{"formula": "freestanding (1̄11)-oriented monoclinic ZrO₂ (P21/c) thin film with a thickness of 6 cation layers", "case": "no surface passivation, Ga incorporated on Zr sites of the uppermost cation layer, 2 per 44 Å² cell along with 1 oxygen vacancy", "xc": "PBEsol on r²SCAN+rVV10 geometries", "remark": "the same calculation in r2SCAN+rVV10 missed its lab check", "segregation energy from the film's middle (negative if favorable) [eV per Ga]": -0.708}